Computed values

At the mBEEF level, YCr2Ge2 in I4/mmm (on the lattice of YCr2Si2) shows a total magnetic moment per atom of 0.00 μB per atom.
According to r2SCAN meta-GGA, Al3NbMo4 intermetallic in P4/mmm has an electronic DOS in a window of about ±0.2 eV centered on the Fermi energy of 0.600 states/eV per atom.
At the r2SCAN meta-GGA level, CaCrF6 (calcium chromium fluoride) in R-3 shows an elastic stiffness c44 of 31.16 GPa, a highest spin moment of any atom of 1.724 μ_B, a ν (Hill average) of 0.031, a polycrystalline P-wave velocity of 3.317 km s⁻¹, a polycrystalline shear wave velocity of 2.307 km s⁻¹ and a θD from elastic constants of 307.5 K.
According to MS-B86bl, BaPd2Sb2 (barium palladium antimonide) in I4/mmm has a mean atomic volume of 24.9 Å3/atom.
According to MACE-MPA-0 (machine-learned potential), BaYRe4P4 (barium yttrium rhenium phosphide) in P4/mmm (under 3 GPa) has an incompressibility of 115 GPa.
At the r2SCAN meta-GGA level, CoCuIn intermetallic in I4mm shows a lattice parameter a of 3.036 Å, a lattice parameter c of 8.998 Å, a density ρ of 9.501 g/cm3, an average nearest-neighbor distance of 2.548 Å, a minimum first-shell distance around Cu of 2.493 Å and a distance from Cu to its farthest first-shell neighbor of 3.233 Å.
At the rev-vdW-DF2 level, GeH3F in P2_1/c shows a calculated Eg^dir of 5.412 eV.
According to r2SCAN meta-GGA, AuGaSnSe4 (gold gallium tin selenide) in I-4 has a hole effective mass (harmonic mean over directions) of 0.258 m0.
At the r2SCAN meta-GGA level, Sc3CuGa3Ge2 (scandium copper gallium germanide) in P-62m shows a formation enthalpy of -0.64 eV atom⁻¹.
According to GGA-PBEsol, SrLaRu2Ge2 (strontium lanthanum ruthenium germanide) in P4mm has a formation enthalpy of -0.57 eV atom⁻¹.
At the GGA-PBEsol level, MgLu2SiO6 in R-3 shows an elastic stiffness c33 of 302.6 GPa, an elastic stiffness c44 of 58.44 GPa, a ν (Hill average) of 0.297, a polycrystalline P-wave velocity of 5.603 km s⁻¹, a polycrystalline shear wave velocity of 3.013 km s⁻¹ and a θD from elastic constants of 463.4 K.
According to r²SCAN+rVV10, 6R-TaSe2 in R3m (+1% biaxial strain in the (0001) plane, other dimensions held) has an electronic DOS in a window of about ±0.2 eV centered on the Fermi energy of 0.616 states/eV per atom, a strain energy of 2.797 meV/atom and an avg. in-plane stress (+ = tension) of 1.969 GPa.
According to r²SCAN+D3(BJ), Ga2SiSe in I-42d (shear strain of +4.5% between the [100] and [001] directions) has a strong-absorption onset (α = 10 μm⁻¹) of 2.022 eV, a 589 nm reflectivity of 40.99 %, a n(589 nm) of 4.450, an extinction coefficient κ (λ = 589 nm) of 0.682, a n(193 nm) of 1.313 and an extinction coefficient κ (λ = 193 nm) of 2.559.
According to rVV10, CoPd4Zn in P4/mmm has a ν (Hill average) of 0.348, a polycrystalline P-wave velocity of 4.689 km s⁻¹, a polycrystalline shear wave velocity of 2.265 km s⁻¹ and a θD from elastic constants of 309.6 K.
According to HSE06 hybrid DFT, NaBaCoH6 (sodium barium cobalt hydride) in F-43m has a mean atomic volume of 12.0 Å3/atom.
At the r2SCAN meta-GGA level, MgCd3SeTe3 in Amm2 shows a mean atomic volume of 33.2 Å3/atom.